DFT results

* bixbyite Y2O3, F hopping between interstitial positions, 1- charge state: hybrid DFT (HSE06) barrier to long-range migration in three dimensions 1.88 eV
* corundum Al2O3, F hopping between interstitial positions, 1+ charge state: RPA+ on r2SCAN's orbitals (remark: At the highest saddle the closed shell isn't the lowest electronic state; this method missed its lab check) migration energy barrier E_m within the (0 0 1) plane 2.28 eV
* GaN, Pt migration by the interstitial mechanism, wurtzite, charge 0: hybrid DFT (HSE06) (remark: this method missed its lab check) migration energy barrier E_m within the (0 0 1) plane 1.16 eV
* bcc Ta, Mn–vacancy pair moving on the Ta sublattice: DFT (r2SCAN) barrier to long-range migration in three dimensions 1.09 eV, energy of the highest saddle point for an impurity jump 1.09 eV, activation energy for diffusion 3.87 eV, vacancy formation energy 3.05 eV, binding energy between a solute atom and a vacancy (positive if favourable) 0.26 eV
* Sc2O3, Cl migration by the interstitial mechanism, bixbyite, charge +1: CCSD(T) embedded in RPA+ (remark: In earlier runs, with structures that HSE06 relaxed itself, its barrier was 2.03 eV, so r2SCAN's may not suit this or the later methods; this method missed its lab check) E_mig for diffusion in three dimensions 2.07 eV
* diamond-cubic Si, Fe hopping between interstitial positions, 1+ charge state, unpaired electrons: 3: RPA+ on HSE06's orbitals (remark: The lowest form's or the saddle's largest moves, in the smaller cell and then in HSE06, add up to over 0.8 Å, so HSE06's value is less sure) E_mig for diffusion in three dimensions 0.64 eV
* SrTiO3, F migration by the interstitial mechanism, tetragonal, charge -1: RPA+ on r2SCAN's orbitals (remark: this method missed its lab check) migration energy barrier E_m within the (1 1 0) plane 0.93 eV
* LaAlO3 [R-3c], S migration by the interstitial mechanism, rhombohedral, charge -2: hybrid DFT (HSE06) barrier to long-range migration in three dimensions 2.22 eV
* ilmenite-type ZnTiO3 [R-3], O migration by the vacancy mechanism, charge: -2, path: the easiest: r2SCAN on a learned potential's paths migration energy 0.75 eV
* YF3, F migration by the vacancy mechanism, orthorhombic, charge +1: hybrid DFT (HSE06) (remark: not checked against measurements) migration energy for a single jump over the third-shortest distance (2.58 Å) 0.25 eV
* 3C-SiC, As hopping between interstitial positions, 1+ charge state, unpaired electrons: 2: CCSD(T) embedded in RPA+ (remark: If the spin changes on the way, to 0 unpaired electrons, the barrier in r2SCAN could be as low as 3.18 eV; If the spin changes on the way, to 0 unpaired electrons, the barrier in HSE06 could be as low as 3.10 eV; The program warned of lost_moment; The region's orbitals weren't clearly set apart from the rest in both structures, so the two regions may not be alike; this method missed its lab check) E_mig for diffusion in three dimensions 3.09 eV
* rock-salt MgO, Li hopping between interstitial positions, 1+ charge state: DFT (r2SCAN) (remark: this method missed its lab check) E_mig for diffusion in three dimensions 1.46 eV
* D022 TaAl3 [I4/mmm], Al migration by the interstitial mechanism, path: the easiest: r2SCAN on a learned potential's paths migration energy 1.24 eV
* anatase TiO2, Y–vacancy pair moving on the Ti sublattice, 5- charge state: DFT (r2SCAN) (remark: The guest and the vacancy have formal charges of one sign, so they may repel, and be kept together only by the definition; this method missed its lab check) migration energy barrier in the [0 1 0] direction 2.14 eV
* orthorhombic Si2N2O, Ag hopping between interstitial positions, neutral charge state, unpaired electrons: 1: hybrid DFT (HSE06) (remark: this method missed its lab check) migration energy barrier in the [0 0 1] direction 0.48 eV
* AlN [F-43m, cubic], Al hopping between interstitial positions, ion charge: 3, path: the easiest: HSE06 on a learned potential's paths migration energy 2.58 eV
* ZrO2, Pd migration by the interstitial mechanism, monoclinic, charge 0: hybrid DFT (HSE06) (remark: this method missed its lab check) migration energy barrier E_m within the (1 0 0) plane 2.23 eV
* fcc Ag, Ta–vacancy pair moving on the Ag sublattice: DFT (r2SCAN) (remark: The lowest form has the vacancy as far from the guest as the definition allows, so they may repel, and be kept together only by the definition) barrier to long-range migration in three dimensions 1.10 eV, energy of the highest saddle point for an impurity jump 1.10 eV, activation energy for diffusion 1.95 eV, vacancy formation energy 0.86 eV, binding energy between a solute atom and a vacancy (positive if favourable) 0.01 eV
* tetragonal SnO, Br hopping between interstitial positions, 1+ charge state: hybrid DFT (HSE06) 2D migration barrier in the (0 0 1) plane 1.05 eV
* tetragonal YC2, vacancy-mediated Y self-diffusion, path: the easiest: r2SCAN on a learned potential's paths migration energy 1.57 eV
* InGaAs2, O migration by the interstitial mechanism, ordered zinc-blende, charge 0: RPA+ on HSE06's orbitals (remark: The program warned of gap_may_close) migration energy barrier E_m within the (0 0 1) plane 1.56 eV
* InP, N migration by the interstitial mechanism, zinc-blende, charge 0, unpaired electrons: 1: RPA+ on r2SCAN's orbitals (remark: In r2SCAN, at the highest saddle, a mostly filled level lies 0.20 eV above the host's conduction edge, so with that method's gap the defect may not hold this charge there; The program warned of lost_moment) E_mig for diffusion in three dimensions 1.43 eV
* rutile GeO2, Y–vacancy pair moving on the Ge sublattice, 5- charge state: DFT (r2SCAN) (remark: The guest and the vacancy have formal charges of one sign, so they may repel, and be kept together only by the definition) 2D migration barrier in the (1 1 0) plane 2.62 eV, energy of the highest saddle point for an impurity jump 2.38 eV, upper bound on the 3D migration barrier 2.91 eV
* SrZnO2 [Pnma, orthorhombic], vacancy-mediated Zn self-diffusion, ion charge: 2, path: the easiest: r2SCAN on a learned potential's paths migration energy 1.45 eV